First-principles data

compound & space group & method & gap slope with pressure [meV/GPa] & calculated gap slope with log volume [eV] & calculated least direct gap slope with log volume [eV] & hydrostatic bulk modulus [GPa] \\
\hline
α-Pb$_3$O$_2$(SO$_4$) & - & r²SCAN+rVV10 & -32.2 & 1.39 & 1.11 & 43.1 \\
Ca5 O14 Te3 & Cmce & r²SCAN & 43.6 & -5.58 & -5.70 & 128 \\
Ca1 La2 O6 Ti1 & P2$_1$/c & r²SCAN & 13.6 & -2.04 & -1.61 & 150 \\
C$_{24}$H$_{28}$N$_2$O$_6$ & P-1 & r²SCAN+rVV10 & -19.4 & 0.23 & 0.56 & 12.1 \\